First-principles data

formula  space group  functional  result
HgF₂ (mercury fluoride)  P6₃/mmc  HSE06  theoretical smallest direct band-gap energy E_g,dir 2.56 eV
LiLaSiS4  Ama2  PBE  V/N 22.2 Å^3/atom
MgAl₂S₄ (magnesium aluminum sulfide)  Pc  PET-MAD, harmonic, on a structure that the potential relaxed and DFT didn't  lowest zone-center optical phonon frequency (MLIP, imaginary shown as negative) 91 1/cm; highest Γ-point phonon frequency without LO-TO splitting (machine-learning potential) 474 1/cm; lowest cell-doubling zone-boundary phonon frequency (MLIP, imaginary modes shown as negative) 59 1/cm; most negative phonon frequency (MLIP, 0 if no imaginary modes) 0 1/cm; upper limit of the phonon spectrum predicted by an ML potential 503 1/cm; average phonon frequency from a machine-learning interatomic potential 275 1/cm
LaPtAuSi₂ (lanthanum platinum gold silicide)  I4mm  r2SCAN  ρ 10.08 g/cm³; decomposition energy ΔE_d (compound minus competing phases) 137 meV/atom; atomization energy per atom 5.34 eV atom⁻¹; DOS at the Fermi level 0.45 per eV per atom
Ac₄NiMn₂PdO₁₂  R3̄  r²SCAN+U  magnetic moment 0.50 Bohr magnetons per atom
Sr₄NiCoFe₂O₁₂  R3m  r2SCAN  ρ 5.75 g/cm³; decomposition energy ΔE_d (compound minus competing phases) 48 meV/atom; atomization energy per atom 5.09 eV atom⁻¹; DOS at the Fermi level 0.04 per eV per atom
Sr₂ZnO₂Cl₂  I4/mmm  r²SCAN, Reuss's bound at 300 K  Reuss bulk modulus K_R at 300 K (r2SCAN) 48.7 GPa
Sr2NH2(NH2)  Imm2  DD-RSH-CAM with spin-orbit coupling  theoretical DD-RSH-CAM minimum direct gap minus fundamental gap 0.18 eV